thermal ALD of Ir on Ir(111) from IrCl(CO)3, then HCHO (doses: 10 Pa for 2 s then 100 Pa for 10 s, with 5 s purges) was studied in a mean-field microkinetic model on r2SCAN+rVV10//rev-vdW-DF2 (worse than guessing on published processes) (remark: this model missed its lab check; the model has no sink for the precursor's carbon, so any that stays limits growth; self-limited growth), where its net Ir growth per cycle (200 °C) equals 6.8 atoms/nm².